With r2SCAN+U, we obtain for Fe2OF3 (space group Cmcm, no. 63) an other spins edge below the valence band top of 1.34 eV and an other spins edge above the conduction band bottom of 2.55 eV.
With r2SCAN, we obtain for Co5FeS8 (space group F-43m) an other spins edge below the valence band top of 0.44 eV and an other spins edge above the conduction band bottom of 0.03 eV.
With r2SCAN+U, we obtain for Rb2KU2O7 (space group Cmcm) an other spins edge below the valence band top of 0.91 eV and an other spins edge above the conduction band bottom of 0.04 eV.
With r2SCAN+U+rVV10, we obtain for Rb3Tl3CrBr8 (space group C2/m, no. 12) an other spins edge below the valence band top of 1.01 eV and an other spins edge above the conduction band bottom of 1.30 eV.
Calculations on Mn4(PO4)3 (space group Cc, no. 9) with r2SCAN+U yield an other spins edge below the valence band top of 1.14 eV and an other spins edge above the conduction band bottom of 2.61 eV.
With r2SCAN+U, we obtain for Na6NpO6 (space group R-3, no. 148) an other spins edge below the valence band top of 0.09 eV and an other spins edge above the conduction band bottom of 0.25 eV.
Calculations on LaPdCrO6 (space group P-31c, no. 163) with r2SCAN yield an other spins edge below the valence band top of 0.46 eV and an other spins edge above the conduction band bottom of 1.04 eV.
Calculations on K3MoF6 (space group Fm-3m, no. 225) with r2SCAN+U yield an other spins edge below the valence band top of 3.35 eV and an other spins edge above the conduction band bottom of 0.16 eV.